Computed values

r2SCAN run on SrCo₂GaN (Cmcm) finished: compression modulus = 97 GPa
r2SCAN run on BaCa₆O(PO₄)₄ (R-3m) finished: compression modulus = 99 GPa
r2SCAN run on CoTi₂S₄ (C2/m) finished: compression modulus = 83 GPa
r2SCAN run on Ti₂CrNiRh₂Al₂ (P-4m2) finished: compression modulus = 173 GPa
r2SCAN run on ScTi₃N₄ (Cmmm) finished: compression modulus = 274 GPa
r2SCAN run on YSc₂HfAs₄ (P2/m) finished: compression modulus = 98 GPa
r²SCAN+rVV10 run on CaLa₃Bi₂ (P-4m2) finished: compression modulus = 48 GPa
r2SCAN run on BaPdSn₂ (R-3m) finished: compression modulus = 55 GPa